First-principles data

[DFT (r2SCAN)] RhCuAl [P2/m]: magnetic moment per atom = 0.00 μB per atom
[r²SCAN+rVV10] LuO(SeH) [P4/nmm, #129]: magnetic moment per atom = 0.00 μB per atom
[hybrid DFT (HSE06)] Th₂PaO₆ [P3̄m1, #164]: magnetic moment per atom = 0.11 μB per atom
[DFT-PBE] Li₂Sb [P6̄2m, #189]: magnetic moment per atom = 0.00 μB per atom
[DFT (r2SCAN)] PtSbS [P2₁3, #198]: magnetic moment per atom = 0.00 μB per atom
[r²SCAN+rVV10] Cs₂TcBr₄Cl [P4/mmm, #123]: magnetic moment per atom = 0.00 μB per atom
[r²SCAN+U] Sr2FeSbO6 [P21/c]: magnetic moment per atom = 0.00 μB per atom
[DFT (r2SCAN)] Li7Cu2Cl11 [P-1]: magnetic moment per atom = 0.00 μB per atom
[DFT (r2SCAN)] KNi2Te3 [P-3m1]: magnetic moment per atom = 0.00 μB per atom
[hybrid DFT (HSE06)] Zn2B2O5 [C2]: magnetic moment per atom = 0.00 μB per atom
[DFT-PBE] LuTaRu₂Ge₂ [P6̄2m, #189]: magnetic moment per atom = 0.00 μB per atom
[DFT (r2SCAN)] RbCdIn₂P₃ [P4₂/mmc, #131]: magnetic moment per atom = 0.00 μB per atom
[DFT (r2SCAN)] Cs₂Hg₃F₆ [I4/mmm, #139]: magnetic moment per atom = 0.00 μB per atom
[hybrid DFT (HSE06)] Sr2Lu6O11 [Fdd2]: magnetic moment per atom = 0.00 μB per atom
[HSEsol] NaAlPo₂ [I4/mcm, #140]: magnetic moment per atom = 0.00 μB per atom
[r²SCAN+U] Co₂FeBO₆ [Pnma, #62]: magnetic moment per atom = 0.00 μB per atom
[r²SCAN+rVV10] HgIn₂Te₄ [I4̄2m, #121]: magnetic moment per atom = 0.00 μB per atom
[r²SCAN+rVV10] ordered TaTe₀.₅Se₁.₅ [Pm, #6] (remark: the magnetic order is undecided): magnetic moment per atom = 0.00 μB per atom
[DFT (r2SCAN)] Ba₅IrPbGe [Fmmm, #69]: magnetic moment per atom = 0.00 μB per atom
[r²SCANh] tungsten sulfide selenide [R3m, #160]: magnetic moment per atom = 0.00 μB per atom
[DFT-PBE] V₅B₄S₄ [Imm2, #44]: magnetic moment per atom = 0.00 μB per atom
[DFT (r2SCAN)] K2MnO2 [Immm]: magnetic moment per atom = 0.00 μB per atom
[r²SCAN+rVV10] RbAu₄InS₄ [F222, #22]: magnetic moment per atom = 0.00 μB per atom
[r²SCAN+U] Li₃Cr₂TiO₆ [C2/m, #12]: magnetic moment per atom = 0.00 μB per atom